DFT results

| formula | space group | functional | result | experiment |
|---|---|---|---|---|
| LuZnCCl | P-3m1 | r²SCAN+D4 | magnetic moment 0.00 μB per atom | - |
| Cu2OF2 | C2/c, #15 | r²SCAN | formation energy per atom -1.42 eV/atom | - |
| ordered GeTe0.5Se0.5 | R3m, #160 | an independent-particle absorption spectrum (r²SCAN, shifted to G0W0's gap) | optical absorption coefficient α at 1064 nm 12.59 per μm; Δn(1064 nm) 1.655; real refractive index (1064 nm) 5.12; calculated offset of the absorption edge above E_g 0.54 eV | - |
| ZnV2O6 | P-1, #2 | r²SCAN | magnetic moment 0.00 μB per atom | - |
| Cu3N | Pm-3m, #221 | r²SCAN | P-wave modulus (AMSET input) 184 GPa; high-frequency dielectric constant used as input to AMSET 12.5; zero-frequency dielectric constant ε(0) given to AMSET 12.9; effective polar-optical-phonon (POP) energy 79 meV; electron deformation potential 0.3 eV | - |
| Li2PtN | P6/mmm, #191 | r²SCAN+rVV10, from the optical spectrum | plasma frequency of the conduction electrons 6.03 eV | - |
| β-LiAl | Fd-3m | phonons alone in PBEsol, at 300 K | electron mean free path at 300 K 12.2 nm | - |
| ordered Hf1.5Zr0.5SnC | P3m1, #156 | r²SCAN | hyperbolic window width ΔE 0.00 eV; chroma C* 2; lightness L* 74; CIE a* 1; color coordinate b* -2; lowest plasma energy E_p over electric-field directions 3.38 eV | - |
| NH4GaF4 | I4/mcm, #140 | HSE06+D3 | calculated E_gap 7.81 eV | - |
| Li2OsSi | R-3m | r²SCAN | magnetic moment 0.00 μB per atom | - |
| CoAsS | Pca21, #29 | r²SCAN | D_calc 6.41 g/cm³; energy relative to competing phases 6 meV/atom; E_coh 3.99 eV/atom | density 6.3 g/cm³ (cobaltite, specific gravity) |
| CsBTeS | Immm | r²SCAN+rVV10 | formation energy per atom -0.70 eV/atom | - |